DFT results

| formula | symmetry | system | functional | remark | surface energy γ [J m-2] | measured |
|---|---|---|---|---|---|---|
| NbSn2 | Fddd | (010) surface, 9.9 Å film | PET-MAD-S 1.6 (machine-learned potential) | - | 1.20 | - |
| (10-10) Li2MgAg4Zn surface | R-3m | 5.3 Å film | PET-OMAD-S (machine-learned potential) | - | 0.95 | - |
| (11-20) GaInAsSb surface | P3m1 | 8.6 Å film | DFT (PBE) | doubtful: it includes the strain energy of another functional's geometry | 0.39 | - |
| (010) Mo3WSi8 surface | Immm | 7.9 Å film | CHGNet 0.3.0 (machine-learned potential) | - | 0.62 | - |
| (100) VReSi4 surface | C2/m | 7.7 Å film | r2SCAN meta-GGA | doubtful: it includes the strain energy of another functional's geometry | 2.50 | - |
| (010) TiNiGe surface | Pnma | 3.8 Å film | DFT-LDA | doubtful: it includes the strain energy of another functional's geometry | 2.26 | - |
| (11-20) FeCoNi surface | P3m1 | 6.1 Å film | SevenNet-0 (machine-learned potential) | - | 1.97 | - |
| Ti2NbN3 | Immm | (010) surface, 8.6 Å film | MACE-MPA-0 (machine-learned potential) | - | 1.15 | - |
| (110) rock-salt zinc monoxide surface | Fm-3m | 7.5 Å film | rigid-ion Morse (force field) | - | 1.95 | - |
| (100) Ti2Mo2CN3 surface | Imm2 | 4.3 Å film | DFT-LDA | doubtful: it includes the strain energy of another functional's geometry | 3.27 | - |
| ferruccite (sodium borofluoride) | - | (001) face, 10.3 Å film | r2SCAN meta-GGA | - | 0.19 | - |
| (10-10) wurtzite zinc monoselenide surface | P6_3mc | 6.9 Å film | DFT (PBEsol) | - | 0.36 | ZnSe (F-43m): surface energy 0.6 J/m² ((110) face, fracture energy, fracture experiments) |
| (11-20) TaMoC2 surface | P-6m2 | 4.4 Å film | MACE-MPA-0 (machine-learned potential) | - | 2.92 | - |
| (110) NbNiSi surface | F-43m | 6.0 Å film | r2SCAN meta-GGA | doubtful: it includes the strain energy of another functional's geometry | 1.98 | - |
| (10-10) MgZnO2 surface | R-3m | 5.3 Å film | RPBE+D3 | doubtful: it includes the strain energy of another functional's geometry | 1.73 | - |
| (100) HfNbNO3 surface | P2_1 | 5.0 Å film | PET-OMat-S (machine-learned potential) | - | 1.04 | - |
| (10-10) 3R-copper indium oxide surface | - | 3.8 Å film | DFT (PBEsol) | - | 1.19 | - |
| (11-20) GeSiCSn surface | P3m1 | 3.7 Å film | PET-OMAD-S (machine-learned potential) | - | 0.92 | - |
| (11-20) Al4PBi2Sb surface | P3m1 | 4.3 Å film | r2SCAN meta-GGA | doubtful: it includes the strain energy of another functional's geometry | 0.39 | - |
| (11-20) RuPt surface | P-6m2 | 8.2 Å film | DFT (PBEsol) | - | 2.74 | - |
| trigonal Te | P3121 | (0001) surface, 9.9 Å film | PBE+D3(BJ) | - | 0.63 | - |
| (101) Y2BiO2 surface | I4/mmm | 7.4 Å film | DFT (PBEsol) | - | 1.01 | - |
| (110) zinc-blende gallium monoarsenide surface | - | 8.0 Å film | WC | - | 0.70 | surface energy 0.73 J/m² (single crystal, (110) face, indentation bend fracture) |
| (11-20) ScAuGa surface | P6_3mc | 8.9 Å film | DFT (PBE) | - | 1.34 | - |
| (001) zirconium monosulfide surface | P4/nmm | 10.7 Å film | PET-OMAD-S (machine-learned potential) | - | 0.28 | - |
| (110) half-Heusler ZrCoBi surface | - | 8.8 Å film | DFT (PBEsol) | doubtful: it includes the strain energy of another functional's geometry | 1.65 | - |
| PdGa2Al2Ge | R3m | (11-20) surface, 8.6 Å film | DFT (PBEsol) | - | 0.91 | - |
| CoNi2Al3 | P4/mmm | (110) surface, 8.0 Å film | DFT (PBE) | doubtful: it includes the strain energy of another functional's geometry | 1.73 | - |
| (11-20) ScGaN2 surface | P3m1 | 6.7 Å film | DFT-LDA | doubtful: it includes the strain energy of another functional's geometry | 1.67 | - |
| (001) Ta6Mo surface | C2/m | 7.2 Å film | EAM (force field) | - | 2.43 | - |
| (0001) TiTa2 surface | P-3m1 | 14.1 Å film | vdW-DF2 | doubtful: it includes the strain energy of another functional's geometry | 2.50 | - |
| delafossite PdCoO2 | R-3m | (11-20) surface, 7.2 Å film | DFT (PBEsol) | doubtful: it includes the strain energy of another functional's geometry | 1.76 | - |